compound & space group & case & expt. & functional & result \\
\hline
orthorhombic Nb2 O8 Ti1 V1 & Pmmm & - & - & PET-OMat-S (machine-learned potential) & lowest optical phonon at the zone centre (negative if imaginary) -89.11 cm⁻¹ \\
tetragonal F2 Hf1 Te1 & P4/mmm & (001) biaxial strain, ε$_{∥}$ = +2%, ε$_{⊥}$ = 0 & - & DFT-PBEsol & lowest optical phonon at the zone centre (negative if imaginary) -63.17 cm⁻¹ \\
In2Cu & Fm-3m & +1.6% uniaxial strain along [001] & - & PET-OMat-S (machine-learned potential) & lowest optical phonon at the zone centre (negative if imaginary) 103.0 cm⁻¹ \\
BiGaO3 & P63/mmc & - & - & DFT-PBEsol & lowest optical phonon at the zone centre (negative if imaginary) 51.26 cm⁻¹; mean electronic relative permittivity 5.986; long-wavelength refractive index (mean over directions) 2.447 \\
2H-GaAs & - & -2.4% [1$\bar{1}$00] uniaxial strain, lateral dimensions fixed & - & GFN1-xTB (tight binding) & lowest optical phonon at the zone centre (negative if imaginary) 44.47 cm⁻¹ \\
layered α-LiAlO$_{2}$ & - & under biaxial strain of +2.4% in the (0001) plane & unstrained LiAlO2 (phase not stated): refractive index = 1.6038 (at 589 nm, least principal value) & DFT-PBEsol & lowest optical phonon at the zone centre (negative if imaginary) 235.4 cm⁻¹; mean electronic relative permittivity 3.157; long-wavelength refractive index (mean over directions) 1.777; birefringence (extraordinary less ordinary index) -0.071 \\
tetragonal Al2 As1 Sb1 & P4/mmm & P = 4 GPa & - & DFT-PBEsol & lowest optical phonon at the zone centre (negative if imaginary) -56.95 cm⁻¹ \\
hexagonal Mg3 Se1 Te2 & P$\bar{6}$m2 & - & - & DFT-PBEsol & lowest optical phonon at the zone centre (negative if imaginary) 16.24 cm⁻¹ \\
FeSi-type RuSi & - & - & - & DFT-r2SCAN & lowest optical phonon at the zone centre (negative if imaginary) 165.5 cm⁻¹ \\
hexagonal C1 Nb1 & P$\bar{6}$m2 & keeping the WC lattice & - & DFT-PBEsol & lowest optical phonon at the zone centre (negative if imaginary) 579.5 cm⁻¹ \\
ZrO2 & P42/nmc & +2% uniaxial strain along [001] & - & PW91 & lowest optical phonon at the zone centre (negative if imaginary) 65.20 cm⁻¹ \\
monoclinic Ge2 S3 Sn1 & C2/m & - & - & MACE-MPA-0 (machine-learned potential) & lowest optical phonon at the zone centre (negative if imaginary) -81.90 cm⁻¹ \\
tetragonal Ge6 Si5 Ta1 & P$\bar{4}$m2 & - & - & PET-OMAD-S (machine-learned potential) & lowest optical phonon at the zone centre (negative if imaginary) 16.46 cm⁻¹ \\
hexagonal-diamond Ge & P63/mmc & +1% uniaxial strain along [11-20] & - & SCAN & lowest optical phonon at the zone centre (negative if imaginary) 53.61 cm⁻¹ \\
trigonal C2 Nb1 Ta1 & P3m1 & - & - & PET-OMAD-S (machine-learned potential) & lowest optical phonon at the zone centre (negative if imaginary) 67.71 cm⁻¹ \\
tetragonal Mo1 S6 W1 & P4/mmm & - & - & PET-MAD-S 1.6 (machine-learned potential) & lowest optical phonon at the zone centre (negative if imaginary) -49.17 cm⁻¹ \\
trigonal In1 N3 Sc1 Y1 & P3m1 & - & - & DFT-PBEsol & lowest optical phonon at the zone centre (negative if imaginary) 104.2 cm⁻¹ \\
tetragonal Al2 In1 N4 Y1 & P$\bar{4}$2m & - & - & SevenNet-0 (machine-learned potential) & lowest optical phonon at the zone centre (negative if imaginary) 134.8 cm⁻¹ \\
hexagonal C2 Ge1 Hg1 Zr4 & P$\bar{6}$m2 & - & - & PET-MAD-S 1.6 (machine-learned potential) & lowest optical phonon at the zone centre (negative if imaginary) 58.54 cm⁻¹ \\
wurtzite InAs & - & shear strain of +1.5% between the [1$\bar{1}$00] and [11$\bar{2}$0] directions & - & GFN1-xTB (tight binding) & lowest optical phonon at the zone centre (negative if imaginary) 13.51 cm⁻¹ \\
chalcopyrite AgGaS$_{2}$ & I$\bar{4}$2d & (001) biaxial strain, ε$_{∥}$ = +3%, ε$_{⊥}$ = 0 & - & PET-OMat-S (machine-learned potential) & lowest optical phonon at the zone centre (negative if imaginary) 40.06 cm⁻¹ \\
MgAuZn2 & Fm-3m & - & - & DFT-PBEsol & lowest optical phonon at the zone centre (negative if imaginary) 112.5 cm⁻¹ \\
orthorhombic H2 Nb1 Sc1 & Pmmm & - & - & DFT-PBEsol & lowest optical phonon at the zone centre (negative if imaginary) 146.7 cm⁻¹ \\
orthorhombic Hf1 Nb3 O8 & Immm & - & - & MACE-MPA-0 (machine-learned potential) & lowest optical phonon at the zone centre (negative if imaginary) 69.35 cm⁻¹ \\
zinc-blende ZnTe & - & under biaxial strain of +1% in the (110) plane & - & DFT-PBEsol & lowest optical phonon at the zone centre (negative if imaginary) 175.4 cm⁻¹ \\
tetragonal Cd3 Se2 Te1 & I4/mmm & - & - & DFT-PBEsol & lowest optical phonon at the zone centre (negative if imaginary) 31.52 cm⁻¹ \\
orthorhombic Co1 Cu7 & Pmmm & - & - & PET-OMat-S (machine-learned potential) & lowest optical phonon at the zone centre (negative if imaginary) 59.19 cm⁻¹ \\
LaAlSi & I41md & +1% biaxial strain in the (001) plane & - & PET-OMat-S (machine-learned potential) & lowest optical phonon at the zone centre (negative if imaginary) 101.7 cm⁻¹ \\
trigonal Te & P3$_{1}$21 & under biaxial strain of -2.4% in the (0001) plane & - & PBE+D3(BJ) & lowest optical phonon at the zone centre (negative if imaginary) 80.48 cm⁻¹ \\
cubic Mg3 P4 Sb2 & P$\bar{4}$3m & - & - & DFT-r2SCAN & lowest optical phonon at the zone centre (negative if imaginary) 84.30 cm⁻¹ \\
trigonal Cd6 S3 Se2 Te1 & P3m1 & - & - & Stillinger-Weber (force field) & lowest optical phonon at the zone centre (negative if imaginary) 35.62 cm⁻¹ \\
rhombohedral Al4 As3 Sb1 & R3m & under biaxial strain of +1% in the (0001) plane & - & PET-OMAD-S (machine-learned potential) & lowest optical phonon at the zone centre (negative if imaginary) 48.97 cm⁻¹ \\